Calculated properties

PBE0-D3(BJ)//ωB97X-D3(BJ) gives the gas-phase dissociative ionization e⁻ + TeH(NHtBu) → Te(NHtBu)⁺ + H + 2 e⁻ (remark: not checked against measurements; a ground state's spin is unsure) a thermodynamic threshold (T = 0 K) of 9.91 eV.
r2SCAN gives sodium on the copper site paired with zinc on the copper site in cuprite red copper oxide (charge +1) (remark: such values missed their lab check, which had only other elements) an initial-state Cu 2p core-level shift (CLS) in binding energy vs. pristine bulk, mean over 2 atoms 2.5 Å from the defect centre of 0.56 eV, an initial-state Cu 2p core-level shift (CLS) in binding energy vs. pristine bulk, mean over 2 atoms 3.3 Å from the defect centre of 0.64 eV, a Cu 2p E<sub>B</sub>(defective) − E<sub>B</sub>(pristine) in the initial-state picture for an atom 3.5 Å from the defect centre of 0.46 eV, an initial-state Cu 2p core-level shift (CLS) in binding energy vs. pristine bulk, mean over 2 atoms 3.8 Å from the defect centre of 1.02 eV, an initial-state Cu 2p core-level shift (CLS) in binding energy vs. pristine bulk, mean over 2 atoms 4.1 Å from the defect centre of 0.47 eV and a Cu 2p E<sub>B</sub>(defective) − E<sub>B</sub>(pristine) in the initial-state picture for an atom 4.5 Å from the defect centre of 0.64 eV.
r2SCAN+rVV10 gives a loss peak (mostly the Si-H stretch of SiH2 bonded to N and O; the lower in wavenumber of 2 such) in the infrared difference spectrum (after less before, reacting groups only, field normal to the surface, 20 cm-1 line width) of the step O-SiH2(NHtBu)* + H2O → O-SiH2(OH)* + tBuNH2 (earlier: SiH2(NHtBu)2 binds at O-H and loses NHtBu as tBuNH2) on InGaZnO<sub>4</sub> (amorphous, surface OH: 6.9 nm⁻²) (1.2 nm² cell) (remark: such values missed their lab check in r2SCAN+rVV10; one small patch, and a learned potential made the glass; the product may have lower forms) a band position (harmonic approximation) of 2155 1/cm.
PBEsol on HSE06 geometries gives oxygen on the arsenic site paired with silicon on the arsenic site in GaAs (gallium monoarsenide) (charge -1, spin 1/2, about C1 symmetry, nucleus: As with 4 Ga at 2.44 to 2.46 Å, 2.46 Å from the atom with the most spin) (remark: this charge is never the stable one; the isotropic part lacks core polarization; in a test radical the isotropic part was over 25% off the all-electron value) a ⁷⁵As isotropic hyperfine coupling constant a<sub>iso</sub> of 71.2 MHz and an axial hyperfine interaction parameter b for ⁷⁵As (where A∥ = a + 2b) of 12.8 MHz.
rev-vdW-DF2 predicts that (CH3)2NNH2 adsorbed on Ru(0001) precovered with 2.9 CH2CHCH2 per nm² (1.02 nm² cell) (remark: this method missed its lab check on clean surfaces) has an adsorption energy, with more negative values meaning stronger binding of -1.09 eV and an adsorption energy penalty vs. the clean surface (positive = weaker binding) of 0.72 eV.
PBEsol on HSE06 geometries predicts that C on Si's site next to Zr on Si's site in α-quartz SiO2 [P3221] (charge +1, spin 1/2, about C1 symmetry, nucleus: Si with 4 O at 1.60 to 1.63 Å, 3.4 Å from the atom with the most spin) (remark: the isotropic part lacks core polarization) has an isotropic part of the ²⁹Si hyperfine tensor of 1.91 MHz and a ²⁹Si anisotropic HFCC A<sub>aniso</sub> (A∥ = A<sub>iso</sub> + 2A_aniso) of -0.57 MHz.
r2SCAN on r2SCAN+rVV10 geometries predicts that the reaction Ga-O + NH3 → Ga-NH2 + H-O of one molecule with one Ga-O bond in amorphous Ga<sub>2</sub>O<sub>3</sub> network (at one 1.84 Å bond picked as typical, with the attacked Ga bonded to 4 O, and the leaving O to 3 Ga at angles of 114° and 114° to the bond) (remark: not checked against measurements; a learned potential made the glass; other bonds change too; the search is unsure in glasses with a metal; includes a lasting rearrangement of the glass) has an encounter complex energy relative to the infinitely separated molecule and glass of 0.65 eV.
RPBE on r2SCAN+rVV10 geometries gives a shorted capacitor of polar (Pca21) Hf0.5Zr0.5O2 (001) between Ta-ended TaN(111) electrodes (8 cation planes thick, ordered alloy, rock-salt TaN strained to fit the film, abrupt single-domain model, polarization counted from cubic fluorite, with 1/2 N added for each outermost cation at its top interface, polarized away from the top interface) (remark: not checked against measurements; an electrode reconstructed; an electrode reconstructed in the reference capacitor) a ΔΦ<sub>Bn</sub> (top interface, vs. stoichiometric interface) of 0.03 eV.
HSE06 on r2SCAN geometries gives an O atom (bonded to 3 Ga; 3.83 Å from the defect) at interstitial H (charge -1; as a hydroxyl; nearest metals Zn at 2.4 Å, Ga at 2.5 Å, In at 2.6 Å, Zn at 2.7 Å and Zn at 2.7 Å) in amorphous In-Ga-Zn oxide (In:Ga:Zn = 1:4:1) (remark: such values missed their lab check; a learned potential made the glass; it may ionize in a larger cell; metals trap two of the electrons, and in HSE06 such forms are almost never as stable as charge +1) an electric quadrupole coupling constant C_Q of the O-17 nucleus of 3.87 MHz.
r2SCAN+rVV10 predicts that a free-standing wurtzite (P6_3mc) ZnO(0001) slab with 6 cation layers (2×2 cell, with 2 × (OH⁻ added on the positive face and H⁺ added on the negative face) per 36 Å² cell) (remark: the same calculation in HSE06 missed its lab check; sensitive to the arrangement of H; the k-mesh can miss a band edge) has an ionisation energy from the bulk band edge (polarisation's positive face) of 4.32 eV and a bulk-referenced IP on the negative side of the polarization of 4.85 eV.
HSE06 on r2SCAN geometries gives an O atom (bonded to 2 Ga; to 2 Ga and 1 Zn without the defect; 1.60 Å from the defect) at interstitial H (charge +1; as a hydroxyl; nearest metals Ga at 2.3 Å, Ga at 2.5 Å, Ga at 2.5 Å, Ga at 2.7 Å and Zn at 2.8 Å) in amorphous gallium zinc oxide with an atomic Ga:Zn ratio of 2:1 (remark: such values missed their lab check; a learned potential made the glass; includes a lasting rearrangement of the glass; the sign means little, as η is near 1) an electric quadrupole coupling constant C_Q of the O-17 nucleus of 3.87 MHz.
HSE06//r2SCAN+rVV10 predicts that a GaN(10-10) slab with 6.1 HBr per nm² adsorbed on its originally bare surface (0.99 nm² cell) has a highest occupied state of the slab's upper half relative to the vacuum level of -6.76 eV and a LUMO level of the upper half of the slab relative to vacuum of -3.71 eV.
LAK on r2SCAN geometries predicts that an O atom (bonded to 1 In and 3 Zn; 2.91 Å from the defect) (the higher in coupling of 2 such) at an O vacancy holding two H (charge 0; as two H on metals; the missing O was bonded to 4 Zn; nearest metals Zn at 1.7 Å, Zn at 2.0 Å, Zn at 2.5 Å, Zn at 3.1 Å and Zn at 3.4 Å) in amorphous indium zinc oxide with an atomic In:Zn ratio of 1:3 (remark: such values missed their lab check; a learned potential made the glass; includes a lasting rearrangement of the glass) has an electric quadrupole coupling constant C_Q of the O-17 nucleus of 2.09 MHz.
PBEsol at r2SCAN's lattice predicts that carbon on the oxygen site paired with gallium on the hafnium site in ordered Hf<sub>0.5</sub>Zr<sub>0.5</sub>O<sub>2</sub> [Pc, No. 7] (polar orthorhombic phase, Hf and Zr in alternate (001) planes, charge +3, at a 3-fold site of O, C1 symmetry, local vibrational mode: the 3rd highest of 4) (remark: its lab check passed, but had no case like this; the structure may be metastable in r2SCAN) has a harmonic wavenumber ν̃ of 893 1/cm.
r2SCAN predicts that an O vacancy with added H near the interface of amorphous Hf0.5Zr0.5O2 on amorphous SiO2 (0.3 Å into the amorphous Hf0.5Zr0.5O2 from interface 1) (remark: one site in one model; a lower structure may be missing; the passivant doesn't stay bonded at the defect; includes a wider rearrangement of the stack; not checked against measurements) has a hydrogen binding energy (positive when bound, relative to the free atom) for a charge-conserving reaction at q = +2 of 0.26 eV and an energy released on binding a free H atom, with the Fermi level at the valence-band maximum of amorphous Hf<sub>0.5</sub>Zr<sub>0.5</sub>O<sub>2</sub> of 4.38 eV.
rev-vdW-DF2//r2SCAN+rVV10 gives the reaction Zn* + 2 F* + 2 Hdmae(g) → Zn vacancy + Zn(dmae)2(g) + 2 HF(g) (dmae = 2-dimethylaminoethoxide) at a top Zn atom (originally bonded to 5 F) on ZnF2(110) (1.65 nm² cell) (remark: r2SCAN+rVV10 missed its lab check on which materials etch) an overall reaction energy per removed atom of 2.84 eV.
PBEsol ΔSCF on r2SCAN+rVV10 geometries gives a surface Zr atom (bonded to 6 O, and to O of the adsorbate; 1.4 Å below the adsorbate-free surface's top heavy atom) beside reacted SiMe3(OMe) (split into C3H9Si (on O) and CH3O (on Zr)) on clean (-111) face of ZrO<sub>2</sub> in the monoclinic phase (coverage 0.75 per nm²) (remark: its lab check passed, but had no case like this; its calibration, in a metal, may not carry over; other products may be lower; less sure for a transition metal in a compound) an E<sub>B</sub>(Zr 3d5/2) (adsorbate-free surface E<sub>vac</sub> = 0, calibrated to one experimental line) of 186.44 eV.
PBEsol on r2SCAN geometries predicts that one impact of a neutral 50 eV Ar atom on adsorbate-free W(110) (incident along the normal, on a line that passes 1.57 Å from W at the top and 1.69 Å from W at the top, slab at 0 K, at the moment of the greatest force on the projectile) (remark: not checked against measurements; one trajectory, not a mean) has a system potential energy measured from that of the unperturbed target and the free projectile of 31.74 eV.
ωB97X-D3(BJ) predicts that the gas-phase abstraction SiBr4 + GeH3 → SiBr3 + GeH3Br has a Si–Br interatomic distance for the bond that reacts in the first reactant of 2.18 Å, a Mayer bond order in reactant 1 of the Si–Br bond involved in the reaction of 1.26 and a q<sub>Hirshfeld</sub>(Si) in the first reactant of 0.25 e.
rev-vdW-DF2 gives the reaction SiH3SiH2* → SiH3* + SiH2* on Ni/Si-terminated NiSi(010) (axes b < a < c) (remark: not checked against measurements; a pose with a barely broken bond is lower) a surface reaction energy ΔE, each adsorbate in its own cell of -0.41 eV.
RPBE on rescaled r2SCAN geometries predicts that the bromine interstitial in CoSi (cobalt monosilicide) [P2<sub>1</sub>3, No. 198] (most stable site, Br next to 3 Co and 3 Si, host Co displaced off the lattice sites, Br taken from HBr with release of H2) (remark: not checked against measurements; the small cell strains the interstitial, raising its energy) has a solution energy without ZPE correction of 10.73 eV and a heat of solution with the ZPE correction calculated in r2SCAN of 10.75 eV.
HSE06 on r2SCAN geometries gives an O atom (bonded to 4 Zn at 1.96 to 2.12 Å) in amorphous indium zinc oxide with an atomic In:Zn ratio of 1:5 (defect-free, quenched sample 6) (remark: such values missed their lab check; a learned potential made the glass) an electric quadrupole coupling constant C_Q of the O-17 nucleus of 3.79 MHz.
DD-r2SCAN gives fluorine on the oxygen site paired with titanium on the hafnium site in HfSiO<sub>4</sub> (hafnium(IV) silicate) [I4<sub>1</sub>/amd, No. 141] (in its lowest form at each charge) (remark: not checked against measurements) a lowest eigenvalue of the elastic dipole tensor in charge state +1, with the Fermi level at the VBM (positive for lattice expansion) of -12.9 eV, a second-largest principal value of the elastic dipole tensor P<sub>ij</sub> at q = +1 with the Fermi level at the valence band edge (positive sign for expansion) of -8.6 eV and a P<sub>max</sub>(q = +1, E<sub>F</sub> = E<sub>VBM</sub>), largest eigenvalue of the elastic dipole tensor (positive = expansion) of -4.3 eV.
r2SCAN with half a core hole predicts that an O atom (neighbours Ga at 1.98 Å (which has 4 O), In at 2.15 Å (5 O), In at 2.22 Å (5 O), In at 2.27 Å (5 O); 2.7 Å from the defect) at an O vacancy (charge 0; the missing O was bonded to 4 In; nearest metals In at 1.5 Å, In at 2.2 Å, In at 2.2 Å, In at 2.5 Å and In at 3.7 Å) in amorphous indium gallium oxide with an atomic In:Ga ratio of 3:1 (remark: such values missed their lab check; a learned potential made the glass) has an O K-edge absorption onset shift relative to the same atom without the defect of -0.87 eV and a ΔE<sub>centroid</sub> (O K-edge XAS, relative to the same atom without the defect) of -0.17 eV.
binary-encounter-Bethe (BEB) theory on G0W0 levels//ωB97X-D3(BJ) predicts that gaseous FeBr(CO)2 (name: bromodicarbonyliron) (remark: not checked against measurements; a ground state's spin is unsure) has an electron-impact ionization rate constant (Maxwellian EEDF, T<sub>e</sub> = 2 eV) of 5.8e-16 m³/s, an electron-impact ionization rate constant (Maxwellian EEDF, T<sub>e</sub> = 3 eV) of 3.9e-15 m³/s, an electron-impact ionization rate constant (Maxwellian EEDF, T<sub>e</sub> = 5 eV) of 2.1e-14 m³/s and an electron-impact ionization rate constant (Maxwellian EEDF, T<sub>e</sub> = 10 eV) of 9.9e-14 m³/s.
LAK with a full core hole on r2SCAN geometries predicts that an O atom (neighbours Ga at 1.83 Å (which has 4 O), Zn at 1.92 Å (4 O), Zn at 1.92 Å (4 O); 3.45 Å from the defect) at an O vacancy (charge +2; the missing O was bonded to 4 Zn; nearest metals Zn at 2.2 Å, Zn at 2.5 Å, Zn at 2.6 Å, Ga at 3.3 Å and Ga at 3.6 Å) in amorphous In-Ga-Zn oxide (In:Ga:Zn = 1:1:2) (1 eV broadening, energy scale calibrated to ZnO's measured peak) (remark: not checked against measurements; a learned potential made the glass) has an O K-edge XAS peak cross-section (1st of 2 peaks) of 1.23 Mb and an O K-edge XANES peak height (absolute cross section, 2nd of 2 peaks) of 0.47 Mb.
r2SCAN ΔSCF on r2SCAN+rVV10 geometries predicts that a Ti atom (bonded to 4 N, and to 2 Si of the surface) of intact adsorbed Ti(NMe2)4 on bare C54-TiSi2(001) (coverage 0.64 per nm²) (remark: its lab check passed, but had no case like this; the thin slab distorts; the surface is metastable, as it has a lower form; partly dissociated, with a bond stretched by over 18%; its calibration, in a metal, may not carry over; less sure for a transition metal in a compound) has a Ti 2p3/2 binding energy (referenced to the Fermi level, calibrated to one measured line) of 455.06 eV.
harmonic transition-state theory on optB88-vdW//rev-vdW-DF2 gives dissociation of adsorbed Ni(CH<sub>2</sub>CHCH<sub>2</sub>)<sub>2</sub> into Ni(CH<sub>2</sub>CHCH<sub>2</sub>)(CH<sub>2</sub>CHCH)* and H* on the Al/Ni-terminated (110) surface of NiAl at a H precoverage of 10.7 nm⁻² (0.94 nm² cell) (remark: the same calculation in rev-vdW-DF2 missed its lab check on clean surfaces' barriers; the layer rearranges into a higher form than its reference, and a lower one may exist; may be too fast, as any rise to the separated fragments isn't counted) a lg(k<sub>fwd</sub>/s⁻¹) at 200 °C of -0.4, a lg(k<sub>fwd</sub>/s⁻¹) at 300 °C of 1.9, a lg(k<sub>fwd</sub>/s⁻¹) at 400 °C of 3.5 and a decadic logarithm of the reactive sticking coefficient at 300 °C in the absence of blocking by the layer of -8.3.
LDA + Landauer transport gives Co at the Σ3 (112)[1-10] symmetric tilt grain boundary in fcc Cu (substituting for Cu, 3.19 solute atoms per nm²) (remark: the same calculation in r2SCAN missed its lab check on pure metals' clean boundaries; the solute hardly binds there; the solute's site lies off the boundary plane; the functionals differ widely on the added resistance; what a magnetic solute adds depends strongly on the functional; may not be converged) a RA_↑ of 0.266 fΩ m² and a spin-down specific resistance of 1.39 fΩ m².
LAK on r2SCAN geometries predicts that an O atom (bonded to 2 In and 1 Zn; 2.54 Å from the defect) at an O vacancy holding one H (charge +1; as H on metal; the missing O was bonded to 4 In; nearest metals In at 2.0 Å, In at 2.4 Å, In at 2.4 Å, In at 2.9 Å and In at 3.4 Å) in amorphous indium zinc oxide with an atomic In:Zn ratio of 5:1 (remark: such values missed their lab check; a learned potential made the glass) has an electric quadrupole coupling constant C_Q of the O-17 nucleus of 5.77 MHz.
HSE06 on r2SCAN geometries predicts that an O atom (bonded to 2 In and 2 Ga at 1.89 to 2.31 Å) in amorphous indium gallium oxide with an atomic In:Ga ratio of 2:1 (defect-free, quenched sample 6) (remark: such values missed their lab check; a learned potential made the glass) has an electric quadrupole coupling constant C_Q of the O-17 nucleus of 2.49 MHz.
harmonic transition-state theory on RPBE//rev-vdW-DF2 gives AlCl2F* → AlCl2* + F* on D0₂₃-ZrAl3(110), Al-terminated a lg(k<sub>fwd</sub>/s⁻¹) at 200 °C of 8.7, a lg(k<sub>fwd</sub>/s⁻¹) at 300 °C of 9.5, a lg(k<sub>fwd</sub>/s⁻¹) at 400 °C of 10.1, a log10(k<sub>rev</sub>/s⁻¹) at 300 °C, per site at unit coverages of 10.7 and a log10 of the reactive sticking probability at 300 °C of 0.0.